Computed values

Calculations on Ta$_{7}$Co (space group Pm-3) (-0.75% biaxial strain parallel to (001)) with EAM (force field) yield a ΔE vs. the undeformed cell of 1.955 meV/atom and a mean in-plane stress σ$_{∥}$ (positive = tensile) of -2.388 GPa.
Calculations on PbTi$_{3}$O$_{7}$ (space group P2$_{1}$/m) (uniaxial strain ε = -3% along [100]) with r²SCAN yield a ΔE vs. the undeformed cell of 7.057 meV/atom and a uniaxial stress (+ tensile, − compressive) of -6.026 GPa.